{"compound": "HfN", "space_group": "Fm-3m", "system": "slip by 1/6[-1-12] on (111)", "method": "r²SCAN", "magnitude of the slip vector [angstrom]": 1.848}
{"compound": "RhAl", "space_group": "Pm-3m", "system": "slip by [001] on (110), under 2% tensile biaxial strain in the plane", "method": "r²SCAN", "magnitude of the slip vector [angstrom]": 3.038}
{"compound": "AlSb", "space_group": "F-43m", "system": "slip by 1/6[11-2] on (111), in the glide set, with 2×10²⁰ free holes per cm³", "method": "r²SCAN", "magnitude of the slip vector [angstrom]": 2.522}
{"compound": "TiN (titanium mononitride)", "space_group": "#225", "system": "1/2[11̄0](110) slip, under 3% compressive strain along the plane's normal, counting the work against that constant stress", "method": "r²SCAN", "magnitude of the slip vector [angstrom]": 2.993}
{"compound": "Ir₃Ta", "space_group": "#221", "system": "1/6[112̄](111) slip, between atomic planes 2.25 Å apart", "method": "r²SCAN", "magnitude of the slip vector [angstrom]": 1.592}
{"compound": "Zn (zinc metal)", "space_group": "#194", "system": "1/3[21̄1̄0](0001) slip", "method": "r²SCAN", "magnitude of the slip vector [angstrom]": 2.604}
{"compound": "CoSi (cobalt monosilicide)", "space_group": "#198", "system": "shear displacement by [100] across the (001) plane, between atomic planes 1.28 Å apart", "method": "r²SCAN", "magnitude of the slip vector [angstrom]": 4.383}
{"compound": "InAs", "space_group": "F-43m", "system": "slip by 1/6[11-2] on (111), in the glide set, with 10×10²⁰ free electrons per cm³", "method": "r²SCAN", "magnitude of the slip vector [angstrom]": 2.494}
{"compound": "InN", "space_group": "P63mc", "system": "slip by 1/3[1-100] on (0001), in the glide set, with 2×10²⁰ free holes per cm³", "method": "r²SCAN", "magnitude of the slip vector [angstrom]": 2.048}
{"compound": "Ir", "space_group": "Fm-3m", "system": "slip by 1/2[110] on (001)", "method": "r²SCAN", "magnitude of the slip vector [angstrom]": 2.719}
{"compound": "Cu (copper)", "space_group": "#225", "system": "1/2[11̄0](111) slip", "method": "r²SCAN", "magnitude of the slip vector [angstrom]": 2.528}
{"compound": "ZnTe (zinc telluride)", "space_group": "#216", "system": "1/6[112̄](111) slip, in the glide set", "method": "r²SCAN", "magnitude of the slip vector [angstrom]": 2.496}
{"compound": "NiGe (nickel monogermanide)", "space_group": "#62", "system": "shear displacement by [010] across the (101) plane, between atomic planes 1.47 Å apart, axes b < a < c", "method": "r²SCAN", "magnitude of the slip vector [angstrom]": 3.446}
{"compound": "BeSe", "space_group": "F-43m", "system": "slip by 1/6[11-2] on (111), in the glide set, beside an intrinsic fault, as in twinning", "method": "r²SCAN", "magnitude of the slip vector [angstrom]": 2.108}
{"compound": "BAs (boron monoarsenide)", "space_group": "#216", "system": "1/6[112̄](111) slip, in the glide set, beside an intrinsic fault, as in twinning", "method": "r²SCAN", "magnitude of the slip vector [angstrom]": 1.953}
{"compound": "SiC (carborundum)", "space_group": "#186", "system": "1/3[1̄100](0001) slip, 4H polytype, in the glide set, under 2% tensile biaxial strain in the plane", "method": "r²SCAN", "magnitude of the slip vector [angstrom]": 1.812}
{"compound": "Ge (germanium)", "space_group": "#227", "system": "1/2[11̄0](111) slip, in the shuffle set, under 2% compressive biaxial strain in the plane", "method": "r²SCAN", "magnitude of the slip vector [angstrom]": 3.934}
{"compound": "CuPd", "space_group": "#221", "system": "shear displacement by [001] across the (100) plane", "method": "r²SCAN", "magnitude of the slip vector [angstrom]": 2.980}
{"compound": "BN (boron nitride)", "space_group": "#216", "system": "1/6[112̄](111) slip, in the glide set, beside an intrinsic fault, as in twinning", "method": "r²SCAN", "magnitude of the slip vector [angstrom]": 1.474}
{"compound": "Ru", "space_group": "P63/mmc", "system": "slip by 1/3[-12-10] on (10-10)", "method": "r²SCAN", "magnitude of the slip vector [angstrom]": 2.704}
{"compound": "Ti (titanium)", "space_group": "#194", "system": "1/3[1̄21̄0](101̄0) slip, under 3% compressive strain along the plane's normal, counting the work against that constant stress", "method": "r²SCAN", "magnitude of the slip vector [angstrom]": 2.936}
{"compound": "ZrSi₂ (zirconium disilicide)", "space_group": "#63", "system": "shear displacement by [101̄] across the (010) plane, between atomic planes 1.54 Å apart, axes c < a < b", "method": "r²SCAN", "magnitude of the slip vector [angstrom]": 5.200}
{"compound": "Sc", "space_group": "P63/mmc", "system": "slip by 1/3[2-1-10] on (0001)", "method": "r²SCAN", "magnitude of the slip vector [angstrom]": 3.329}
{"compound": "NiSi (nickel monosilicide)", "space_group": "#62", "system": "shear displacement by [010] across the (001) plane, between atomic planes 0.93 Å apart, axes b < a < c", "method": "r²SCAN", "magnitude of the slip vector [angstrom]": 3.345}
{"compound": "Cu₃Ge (tricopper germanide)", "space_group": "#59", "system": "shear displacement by [100] across the (010) plane, between atomic planes 2.08 Å apart, axes b < c < a", "method": "r²SCAN", "magnitude of the slip vector [angstrom]": 5.235}
{"compound": "GaP (gallium(III) phosphide)", "space_group": "#216", "system": "1/2[11̄0](111) slip, in the shuffle set, with 10×10²⁰ free electrons per cm³", "method": "r²SCAN", "magnitude of the slip vector [angstrom]": 3.855}
{"compound": "C (carbon)", "space_group": "#227", "system": "1/2[110](001) slip, between atomic planes 0.89 Å apart", "method": "r²SCAN", "magnitude of the slip vector [angstrom]": 2.517}
{"compound": "Os (osmium)", "space_group": "#194", "system": "1/3[1̄21̄0](101̄0) slip, under 3% tensile strain along the plane's normal, counting the work against that constant stress", "method": "r²SCAN", "magnitude of the slip vector [angstrom]": 2.738}
{"compound": "BeO", "space_group": "P63mc", "system": "slip by 1/3[1-100] on (0001), in the glide set, under 3% compressive strain along the plane's normal, counting the work against that constant stress", "method": "r²SCAN", "magnitude of the slip vector [angstrom]": 1.554}
{"compound": "BeTe (beryllium telluride)", "space_group": "#216", "system": "1/2[11̄0](110) slip", "method": "r²SCAN", "magnitude of the slip vector [angstrom]": 4.001}
{"compound": "FeAl (iron monoaluminide)", "space_group": "#221", "system": "1/2[111̄](112) slip", "method": "r²SCAN", "magnitude of the slip vector [angstrom]": 2.463}
{"compound": "AlAs (aluminium arsenide)", "space_group": "#216", "system": "1/2[110](001) slip, between atomic planes 1.42 Å apart", "method": "r²SCAN", "magnitude of the slip vector [angstrom]": 4.016}